r²SCAN+rVV10 gives TaNi₂Te₂S (space group P2₁/m) a formation energy of -0.51 eV/atom.
r²SCAN+rVV10 predicts that the BaCuBi(0001) surface (space group P6₃/mmc) (top layer half a layer of Ba, then CuBi) has a mean in-plane tensile surface stress of 0.2 N/m.